Simulation summary

Task: estimate the HSE result for the (11-20) surface of Hg3ZnSe2Te2 in R3m (6.6 Å film).
Answer: computed VBM–CBM gap 1.62 eV